## O3 Sb4 Sr10 in #139
Eliashberg theory (on r²SCAN's linear response, with PBEsol's spin-orbit correction) results
electronic heat capacity coefficient calculated with r2SCAN, after any correction for spin-orbit interaction: 18.28 mJ/(mol K²)
anisotropic Eliashberg T_c (r2SCAN, with any spin-orbit correction): 0.0 K
EPC constant λ (r2SCAN, SOC-corrected where applicable): 0.31
superconducting critical temperature T_c (isotropic Migdal–Eliashberg, r2SCAN, with any spin–orbit coupling correction): 0.0 K
electron–phonon coupling constant times mean square phonon energy: 73.4 meV²
α²F-weighted log-average phonon energy from r2SCAN, including any correction for SOC: 10.6 meV